Calculations on Rh₃Se₈ (R3̄) with linear response in r2SCAN yield an electron-phonon coupling λ of 0.24.